Calculated properties

[r²SCAN] Ti6NbBi [Amm2], Sb substituting for Bi, 1 in 4: D(E) averaged from about 0.4 eV below to about 0.4 eV above EF = 1.132 states/eV per atom
[HSE] monoclinic Ba₂O₄V [P2₁/c, No. 14], Cl on the O site (Cl_O) (site 3 of 4), substituted fraction x = 1/16 (remark: doubtful: it includes the strain energy of another functional's geometry): substitutional energy = 2.3 eV